At the HSE06 level, trigonal Ru2NiAl3 intermetallic [P-3m1] (at 2.5 GPa) shows a minimum optical phonon frequency ω_min at the Γ point (imaginary modes negative) of 208.6 cm⁻¹.

At the r2SCAN+SOC level, tetragonal TaVRh2 intermetallic [P4/mmm] shows a D(E) averaged from about 0.4 eV below to about 0.4 eV above EF of 0.938 states/eV per atom and an enthalpy of mixing ΔH_mix from the P4/mmm end members VRh and TaRh of -9.846 meV per atom.

According to LDA, GaB2P3 [P3m1] (-1.6% biaxial strain in the (0001) plane) has a strain energy per atom of 5.571 meV per atom.

At the GFN1-xTB (tight binding) level, orthorhombic CGe3Si [Imm2] shows a volume of 19.0 Å³ per atom.